r2SCAN gives a (001)-oriented monoclinic potassium heptafluoroniobate surface (#14) an ionization energy of 8.14 eV.